LAK on r²SCAN geometries gives an O atom (bonded to 1 In, 1 Ga and 1 Zn; 3.65 Å from the defect) at interstitial H (charge -1; as a hydroxyl; nearest metals Ga at 2.5 Å, Ga at 2.7 Å, In at 2.7 Å, Zn at 2.7 Å and Ga at 2.8 Å) in amorphous-phase InGaZnO4 (remark: such values missed their lab check; a learned potential made the glass; it may ionize in a larger cell; metals trap two of the electrons, and in HSE06 such forms are almost never as stable as charge +1; includes a lasting rearrangement of the glass; the sign means little, as η is near 1) a ¹⁷O C_Q of -1.85 MHz. r²SCAN+rVV10 gives the etch step F2(g) → F (on a further Si) + F (on a further Si and a further Si), with the surface's Si-Si parted (the first reaction of F2 near the Si-Si back bond of (*Si)SiF3; once the site has reacted with 2 F2) on dimer-reconstructed Si(100)-(2×1) surface with each dimer atom capped by one F (1.18 nm² cell) (remark: this method missed its lab check on barriers; a lower path may exist; another bond may react more easily; the saddle may be that of another motion) an activation barrier relative to the adsorbed state of 0.08 eV, a transition state energy with respect to the separated reactants of -0.07 eV, an activation energy of the reverse reaction of 5.80 eV and an effective barrier, defined as the largest rise from any state to a later state of 0.08 eV.